With rev-vdW-DF2, we obtain for Al1 Ge1 Ni1 (F-43m) (uniaxial strain ∥ [110]: +1.6%) (remark: without LO-TO splitting) a maximum zone-center phonon frequency (no LO-TO splitting) of 268 cm⁻¹.